Simulation summary

Boltzmann equation in PET-MAD, on a structure that the potential relaxed and DFT didn't predicts that cesium metagermanate (Cs2GeO3) (Cmce) (temperature: 300) has a proportion of lattice thermal conductivity due to interband phonon tunnelling at 300 K (Boltzmann transport, machine-learned interatomic potential) of 21.90 %, a MLIP-BTE ratio of four-phonon to total scattering for heat-conducting modes at T = 300 K of 10.0 %, a mean free path above which phonons carry half of the heat at 300 K (Boltzmann transport, machine-learned potential) of 4.2 nm, an a-axis lattice thermal conductivity at 300 K (BTE, machine-learned potential) of 1.39 W m⁻¹ K⁻¹, a κL along b at 300 K (BTE, MLIP) of 0.59 W m⁻¹ K⁻¹ and a lattice thermal conductivity along the c axis at 300 K (BTE, MLIP) of 0.69 W m⁻¹ K⁻¹. DFT (r2SCAN) gives Cu8Al2Si (010) (C2/m) a workfunction of 4.65 eV.